reaction Ni(acac)* → Ni* + acac* on Ni(111), acac: acetylacetonate
functional: RPBE//rev-vdW-DF2
activation barrier from the adsorbed reactant: 1.74 eV

Ga2O3 in the amorphous state, O atom (neighbours Ga at 1.87 Å (which has 4 O), Ga at 1.90 Å (4 O), Ga at 1.92 Å (4 O); 2.81 Å from the defect) at an O vacancy (charge 0; the missing O was bonded to 3 Ga; nearest metals Ga at 1.5 Å, Ga at 1.6 Å, Ga at 2.2 Å, Ga at 3.4 Å and Ga at 3.5 Å), 1 eV broadening, energy scale calibrated to ZnO's measured peak
functional: r²SCAN with a full core hole
remark: such values missed their lab check; a learned potential made the glass
onset of the O K-edge absorption (where the cross-section reaches 0.25 Mb): 533.22 eV
centroid of the O K-edge absorption (over 528 to 548 eV): 538.75 eV
peak energy of the O K-edge absorption (1st of 2 peaks): 534.6 eV
peak energy of the O K-edge absorption (2nd of 2 peaks): 538.8 eV

amorphous SiO2 with 1.4 free OH per nm², etch step (*O)3Si(OH) + HF(g) + HF(g) → (*O)2SiF(OH) + *OH + HF(g) (HF breaking the Si-O back bond, with a second HF as the proton's relay), at the Si that starts bonded to O at 1.62, O at 1.63, O at 1.65 and O at 1.66 Å, whose 1.66 Å bond breaks, 1.45 nm² cell
functional: r²SCAN+rVV10
remark: one patch of a glass that a learned potential made; one site of one small amorphous model; the surface is metastable, as it has a lower form
Si-F distance at the transition state (a bond that the reaction forms): 2.07 Å
F-H distance at the transition state (a bond that the reaction forms): 1.18 Å
O-H distance at the transition state (a bond that the reaction forms): 1.15 Å
F-H distance at the transition state (a bond that the reaction breaks, shorter of two): 1.10 Å
F-H distance at the transition state (a bond that the reaction breaks, longer of two): 1.20 Å
Si-O distance at the transition state (a bond that the reaction breaks): 1.82 Å

reduced-density amorphous InGaZnO4 (ρ = 5.53 g cm⁻³), Zn atom (neighbours O at 1.91, 1.92 and 2.01 Å; H at 1.77 Å; nearest metal Zn at 3.13 Å; 1.77 Å from the defect) at an O vacancy holding two H (charge +1; as two H on metals; the missing O was bonded to 1 Ga and 2 Zn; nearest metals Zn at 1.8 Å, Ga at 2.2 Å, Zn at 2.5 Å, Zn at 3.3 Å and Ga at 3.7 Å)
functional: r²SCAN
remark: a learned potential made the glass; the structure isn't a minimum in HSE06; this form is never the stable one in HSE06
net s spin on the atom (in its PAW sphere): -0.007 electrons
net p spin on the atom (in its PAW sphere): 0.011 electrons
net d spin on the atom (in its PAW sphere): 0.048 electrons

clean W(110), reaction Ru(EtCp)2 → C14H17Ru* + H* (by C-H scission; Ru(EtCp)2 = bis(ethylcyclopentadienyl)ruthenium) at a full inhibitor layer of ethanol (bound by EtOH → C2H5O* + ½ H2; 6.7 per nm²), less one molecule per cell,, 1.48 nm² cell
functional: r²SCAN+rVV10
remark: the reference layer relaxed to a lower form
Bader charge of the reacting C atom at the transition state: -0.22 e
Bader charge of the reacting H atom at the transition state: -0.19 e

[SnCl3(OH)]²⁻ dissolved in water, seesaw, singlet
functional: B3LYP-D4/C-PCM with 12 explicit outer waters
remark: a species often fell apart among outer waters
mean bond length from Sn to Cl: 2.796 Å
mean bond length from Sn to hydroxide: 2.124 Å
number of hydrogen bonds donated to the outer waters: 0.00
number of hydrogen bonds accepted from the outer waters: 8

alpha-GaN, V_N–Mg_Ga center, charge +2, atom: N with 3 Ga at 1.90 to 1.94 Å and 1 Mg at 1.97 Å, 2.0 Å from the defect
functional: r²SCAN
Bader charge of N (ground state): -1.74 e
change in the Bader charge of N (from the perfect crystal): -0.13 e

isolated Ni⁰–Nb⁰ atom pair, lowest electronic state found, head-on collision, by centre-of-mass energy
functional: scalar-relativistic PBE0
remark: not checked against measurements
distance of closest approach (at 1 eV): 1.691 Å
distance of closest approach (at 3 eV): 1.597 Å
distance of closest approach (at 10 eV): 1.430 Å
distance of closest approach (at 30 eV): 1.239 Å
distance of closest approach (at 100 eV): 1.009 Å
distance of closest approach (at 300 eV): 0.800 Å

amorphous In-Zn-O with In:Zn = 1:5, O atom (bonded to 4 Zn; 3.43 Å from the defect) at interstitial H (charge -1; as H on metal; nearest metals Zn at 1.6 Å, Zn at 1.7 Å, Zn at 2.4 Å, Zn at 2.6 Å and Zn at 3.1 Å)
functional: r²SCAN
remark: such values missed their lab check; a learned potential made the glass; usually not the lowest form at this charge
quadrupole coupling C_Q of ¹⁷O: -2.35 MHz
field-gradient asymmetry η: 0.01

Si(100)-(2×1) with coadsorbed NH2 and H (one pair per dimer, all NH2 along one edge of the dimer row), band of the Si-H stretch of SiH bonded to three Si (3 modes per cell) at the reacting site before the step N-H* + HfCl4 → N-HfCl3* + HCl, 1.2 nm² cell
functional: rev-vdW-DF2
harmonic wavenumber (intensity-weighted mean): 2050 cm-1

reaction Ru(cyclo[CH2CHCHCHCHCH])* → Ru* + cyclo[CH2CHCHCHCHCH]* on Ru/Si-terminated CsCl-type RuSi(110)
functional: optB88-vdW//rev-vdW-DF2
remark: this method puts whole depositions too far uphill
reaction energy (each species adsorbed separately): 1.13 eV

amorphous In-Zn-O with In:Zn = 1:3, O atom (bonded to 1 In and 3 Zn; 3.51 Å from the defect) at interstitial H (charge -1; as H on metal; nearest metals Zn at 1.7 Å, Zn at 1.7 Å, Zn at 2.9 Å, In at 2.9 Å and Zn at 3.1 Å)
functional: HSE06 on r²SCAN geometries
remark: such values missed their lab check; a learned potential made the glass; usually not the lowest form at this charge
quadrupole coupling C_Q of ¹⁷O: 3.58 MHz

hydroxylated rutile SnO2(110) with 4.7 terminal OH and 4.7 bridging OH per nm², reaction O-GaMe2* + H2O → O-GaMe(OH)* + CH4 (co-reactant's ligand exchange; following O-H* + GaMe3 → O-GaMe2* + CH4; the grafted Ga is bonded to one O and one OH of the surface), 1.29 nm² cell
functional: transition-state theory on RPBE//r²SCAN+rVV10
remark: r2SCAN+rVV10 missed its lab check on barriers; sensitive to the slab's thickness
log10 of the rate constant of crossing the barrier in s⁻¹ (from the adsorbed state, 300 °C): 2.9
log10 of the rate constant of crossing the barrier in s⁻¹ (from the adsorbed state, 400 °C): 4.5

non-crystalline HfO2 carrying 6.7 OH per nm² of surface, surface Hf atom (bonded to 6 O, and to N of the adsorbate; 3.2 Å below the adsorbate-free surface's top heavy atom) beside intact adsorbed HNMe2, coverage 0.84 per nm²
functional: HSE06 ΔSCF on r²SCAN+rVV10 geometries
remark: its lab check passed, but had no case like this; one small patch, and a learned potential made the glass; less sure for a transition metal in a compound
core-level Hf 4f7/2 binding-energy shift (relative to the substrate's own line): 0.20 eV

the transition state of the gas-phase reaction Hf(CH3)2Cp2 + B(OH)(OSiH3)2 → Hf(OB(OSiH3)2)(CH3)2Cp + CpH, singlet path; second reactant: a molecular model of boron's hydroxyl; surface modeled: silica
functional: ωB97X-D3(BJ)
magnitude of the imaginary frequency: 1254 cm-1
total Hirshfeld charge on the first reactant's atoms: 0.07 e

fluorosilicate glass (SiOF) with 7% F (modelled as Si36F8O68), one He atom, at one cell's bottleneck, in a ring of 11 Si and 11 O atoms, centred 2.21 Å from the nearest atom of the undisturbed glass, closest contact He to O 2.42 Å
functional: r²SCAN+rVV10
remark: not checked against measurements; the glass is a bond-switching model
barrier to permeation (highest point of the easiest path through the glass, relative to the free gas): 0.14 eV
barrier to diffusion (highest point of the easiest path through the glass, relative to the lowest site): 0.19 eV
zero-point correction to the barrier to permeation: 0.04 eV